Simulation summary

grain-boundary diffusion of Ir along the (10-12)[1-210] symmetric tilt boundary of hcp Ru
functional: DFT-r2SCAN
remark: this method missed its lab check
activation energy including any defect formation (along [1-210]): 3.81 eV
activation energy including any defect formation (along [10-1-1]): 4.25 eV
activation energy in the easiest direction minus the bulk's: -1.59 eV
activation energy in the easiest direction minus the bulk's, plus the segregation energy: -1.55 eV